Calculated properties

Q: What does AM05 give for Nb_Ti in orthorhombic ordered TiGa0.25Al0.75 (space group Pmmm) (1 in 16)?
A: The electronic density of states near the Fermi level (within about 0.4 eV) is 0.843 states/eV per atom.

Task: estimate the DFT-r2SCAN result for monoclinic Ti4CoIrNi2Si4 (space group Pm).
Answer: electronic density of states near the Fermi level (within about 0.4 eV) 0.640 states/eV per atom and mixing energy relative to Ti2IrNiSi2 and Ti2CoNiSi2 in the P21/m structure 2.262 meV atom⁻¹

Task: estimate the GFN1-xTB (tight binding) result for orthorhombic WMo2ReS8 (space group Pmm2) (remark: doubtful: it relaxed to a cell whose proportions differ from the given one's by over 8%).
Answer: electronic density of states near the Fermi level (within about 0.4 eV) 0.216 states/eV per atom

Q: What does WC give for hexagonal La3TiO6 (space group P-62m)?
A: The electronic density of states near the Fermi level (within about 0.4 eV) is 0.462 states/eV per atom, the spin polarisation near the Fermi level is 43.37 % and the largest on-site spin moment is 0.521 μB.